Calculated properties

DFT-r2SCAN gives a (110) slab of La2ZrS5 (#62) a specific surface energy of 0.73 J m⁻².
r²SCAN+rVV10 predicts that ZnIn5S8 (#216) has a mass density of 4.74 g/cm3, an energy relative to competing phases of 42 meV per atom, a crystal binding energy relative to isolated atoms of 3.58 eV atom⁻¹ and a DOS at the Fermi level of 0.20 per eV per atom.
DFT-r2SCAN predicts that YCuS2 (Pnma) has a magnetic moment per atom of 0.00 μB per atom.
HSE06 with independent particles predicts that RbSm2CuS4 (#63) (wavelength: 225) has an absorption coefficient α at λ = 225 nm from the HSE06 band structure of 60.19 per μm and a HSE06 high-frequency dielectric constant in the independent-particle approximation of 5.37.
vdW-DF-cx gives Ca3ZnAl (#63) a formation enthalpy of -0.21 eV atom⁻¹.
PBEsol, for one domain at 0 K predicts that brownmillerite Sr2In2O5 (Ima2) has a magnitude of the longitudinal piezoelectric coefficient d_33 along c of 9.6 pC/N.
DFT-r2SCAN gives the (2-1-12) surface of Fe2Ni7 (P-31m) a vacuum work function of 4.62 eV.
DFT-r2SCAN predicts that Tm4GaS2 (#63) has a minimum over directions of the r2SCAN phonon-limited resistivity ρ at 300 K of 60.30 micro-ohm cm.